Q: What does PBE0 give for a silicon–carbon defect pair (SiHf–CO) in monoclinic HfO<sub>2</sub>?
A: The metastable E(+1/+2) - E<sub>VBM</sub> is 3.82 eV.

Task: estimate the hybrid DFT (HSE06) result for an oxygen–hafnium divacancy (VO–VHf) in HfZrO<sub>4</sub> (Pc, #7) (alloy in an ordered configuration) (remark: v_Hf–v_O(-4) may not be converged).
Answer: metastable E(−5/−4) - E<sub>VBM</sub> 5.58 eV and metastable E<sub>CBM</sub> - E(−5/−4) 0.01 eV